Simulation summary

Task: estimate the DFT (r2SCAN) result for the (010) surface of Ba2LaTaO6 in P21/c (ending in O over O and Ba2LaTaO2, from the bulk band edges).
Answer: ionization energy 5.73 eV

Task: estimate the DFT (r2SCAN) result for AgCuPO4 (001) in No. 61 (Cu termination above 2 O, from the bulk band edges).
Answer: ionization energy 6.94 eV

Q: What does hybrid DFT (HSE06) give for Ba2Sn (100) in No. 62 (Ba termination above Ba and 2 Sn, from the bulk band edges)?
A: The ionization energy is 2.04 eV.

Q: What does hybrid DFT (HSE06) give for SrMgSi (101) in No. 62 (SrSi termination above Sr, from the bulk band edges)?
A: The ionization energy is 2.54 eV.

Q: What does hybrid DFT (HSE06) give for Be2SeS (103) in No. 122 (half a layer of Be termination above Se, from the bulk band edges)?
A: The ionization energy is 6.82 eV.

Task: estimate the DFT (r2SCAN) result for CuAlTeS (11-1) in No. 9 (Cu termination above S and Cu, from the bulk band edges).
Answer: ionization energy 5.16 eV

Task: estimate the r2SCAN+U+rVV10 result for Ni(OH)2 (0001) in No. 164 (H termination above O, from the bulk band edges).
Answer: ionization energy 3.51 eV

Task: estimate the hybrid DFT (HSE06) result for the (100) surface of tetragonal Rb2TeI6 in P4/mnc (ending in I over I and Rb2TeI2, from the bulk band edges).
Answer: ionization energy 6.38 eV